* hexagonal Laves phase NbFe2, sheared by +1.5% between the [0001] and [1-100] axes: DFT-PBEsol net spin moment 0.72 μB per atom
* Bi2MnNiO6 (P21/c): DFT-r2SCAN net spin moment 0.50 μB per atom [experiment: Bi2MnNiO6 (C2): saturation moment per atom = 0.4 μB (bulk)]
* NaVS2 (C2/m), +4.5% biaxial strain in the (001) plane, other dimensions held: DFT-r2SCAN net spin moment 0.00 μB per atom
* RbNa2CrO3 (Pnma): PBE+U net spin moment 0.43 μB per atom